Simulation summary

polar o-HfO₂ with 12.5% of the cations replaced by Ti, stress-free, one quasi-random Hf28Ti4O64 cell by LDA (remark: not checked against measurements) -> unit-cell edge length a 5.156 Å, cell parameter b 4.937 Å, unit-cell edge c 4.968 Å
perovskite SrTiO3 with 1 La for Sr and 1 Al for Ti in 4 formula units, lowest arrangement found, (110) film at +2% biaxial strain, space group P1, pseudocubic axes a ≤ b by r2SCAN+rVV10 (remark: not checked against measurements; for one orientation of the dopants) -> unit-cell edge length a 3.877 Å, unit-cell edge length b 3.879 Å, cell parameter along the c axis 3.943 Å, V/Z 59.24 Å3, average bond angle at anions shared by neighboring octahedra 171.4 deg, maximum angular distortion of the unit cell from 90° 1.9 deg
polar o-Hf₀.₅Zr₀.₅O₂ with 6.25% of the cations replaced by Mg and 3.12% of the O sites left vacant as compensation, (111) film at +2% biaxial strain, one quasi-random Hf15Zr15Mg2O62 cell by r2SCAN+rVV10 (remark: not checked against measurements) -> unit-cell edge length a 5.267 Å, cell parameter b 5.089 Å, unit-cell edge c 5.089 Å
polar orthorhombic (Pca21) Hf0.5Zr0.5O2 with Yb on 12.5% of the cation sites and compensating vacancies on 3.12% of the O sites, stress-free, one quasi-random Hf14Zr14Yb4O62 cell by HSE (remark: not checked against measurements) -> unit-cell edge length a 5.255 Å, cell parameter b 5.078 Å, unit-cell edge c 5.124 Å